monoclinic Cd7ZnHg2S4Se6 (Cm) by DFT (r2SCAN) -> enthalpy of formation -0.65 eV/atom
CaZn2GaSi (I-4m2) by hybrid DFT (HSE06) (remark: doubtful: it includes the strain energy of another functional's geometry) -> enthalpy of formation -0.24 eV/atom
monoclinic Sr6AsP3 (Cm) by DFT (PBEsol) -> enthalpy of formation -1.06 eV/atom
monoclinic intermetallic Mg6Pt5Ag (P2/m) by vdW-DF3-opt2 (remark: doubtful: it includes the strain energy of another functional's geometry) -> enthalpy of formation -0.76 eV/atom
trigonal Al4P2AsSb (P3m1) by r2SCAN+rVV10 -> enthalpy of formation -0.51 eV/atom
BaLuAgS3 (Cmcm) by DFT (PBEsol) -> enthalpy of formation -1.66 eV/atom
CaPd2InGa (P4/nmm) by MS-B86bl (remark: doubtful: it includes the strain energy of another functional's geometry) -> enthalpy of formation -0.71 eV/atom
HfSn4SSe9 (Cm) by PET-MAD-S 1.6+D3(BJ) (machine-learned potential) -> enthalpy of formation -0.65 eV/atom
monoclinic Re2WMoS4Te4 (Cm) by r2SCAN+D3(BJ) -> enthalpy of formation -0.42 eV/atom
orthorhombic intermetallic Ta5Nb6Pd (Immm) by optPBE-vdW (remark: doubtful: it includes the strain energy of another functional's geometry) -> enthalpy of formation -0.05 eV/atom
monoclinic strontium scandium copper telluride (SrScCuTe3) (P21/m) by r2SCAN+rVV10 -> enthalpy of formation -1.31 eV/atom
monoclinic intermetallic Ta2Cr2MoFe (C2/m) by DFT (r2SCAN) (remark: doubtful) -> enthalpy of formation 0.06 eV/atom